Calculated properties

[SCAN+rVV10] SrPt3Si2(10-10) [P63/mmc], 7.2 Å thick film: vacuum work function = 4.49 eV
[DFT-HSE06] CaNbO3 [Pnma]: DOS within ~0.4 eV of E_F = 0.287 states/eV per atom
[DD-RSH-CAM] YScAs2O8 [I-4m2], neutral H_i defect, 36-atom supercell (remark: doubtful): computed largest energy gap near the Fermi level = 3.672 eV
[MACE-MPA-0 (machine-learned potential)] TiRh3 [Pm-3m], Hf substituting for Ti, 1 in 8: substitutional energy = -0.45 eV
[DFT-r2SCAN] Mo2W2Cr9 [R3m]: volumetric mass density = 10.21 g/cm3, average nearest-neighbor distance = 2.447 Å, a-axis lattice constant = 4.719 Å, lattice constant c = 25.99 Å, average distance from W to its 15 nearest neighbors = 2.805 Å, average distance from Mo to its 15 nearest neighbors = 2.806 Å
[DFT-PBEsol] Ni2C [I4/mcm]: DOS within ~0.4 eV of E_F = 0.543 states/eV per atom
[DFT-HSE06] Ba2SrFeO6 [I4/m] (remark: doubtful: it includes the strain energy of another functional's geometry): ΔH_f = -1.99 eV atom⁻¹
[PBEsol+DMFT] Co2Pt4AuCu [P4mm], Fe_Co defect (site 2 of 2), x_Fe = 25%: largest persistent d-electron local moment in the paramagnet = 2.748 μ_B, instantaneous d-shell moment (maximum over sites) = 2.929 μ_B